DFT results

wurtzite GaN, substitutional B on the Ga site next to substitutional B on the Ga site (B_Ga–B_Ga), charge +1, spin 1/2, about C1 symmetry, nucleus: Ga with 4 N at 1.94 to 2.00 Å, 3.26 Å from the atom with the most spin / r2SCAN on HSE06 geometries (remark: the isotropic part lacks core polarization; in a test radical the isotropic part was over 25% off the all-electron value) / isotropic ⁶⁹Ga hyperfine coupling a -11.4 MHz / axial ⁶⁹Ga hyperfine coupling b (A∥ = a + 2b) 0.71 MHz